Calculated properties

Task: estimate the r²SCAN result for HfNbMo6 [P4/mmm, tetragonal].
Answer: calculated band-gap energy 0.00 eV

Q: What does GGA-PBEsol give for SiCN2 [Pmn2_1, orthorhombic] (under biaxial strain of +3% in the (001) plane)?
A: The calculated band-gap energy is 1.49 eV.

Q: What does GGA-PBEsol give for W2Nb2Si3Ge [Pm]?
A: The calculated band-gap energy is 0.00 eV.

Q: What does HISS give for TaVSi2SbP [P4mm, tetragonal]?
A: The calculated band-gap energy is 0.00 eV.

Q: What does r²SCAN give for GdTeSe2O [P4/nmm, tetragonal] (strained +3.6% in shear between [100] and [001])?
A: The calculated band-gap energy is 0.00 eV.

Q: What does r²SCAN give for Ag2Zn5Al [I4/mmm]?
A: The calculated band-gap energy is 0.00 eV.

Task: estimate the r2SCAN+SOC result for Pd2CuSn2 [P-3m1, trigonal].
Answer: calculated band-gap energy 0.00 eV

Task: estimate the DSH result for Sr3CaO4 [Cmmm, orthorhombic].
Answer: calculated band-gap energy 6.46 eV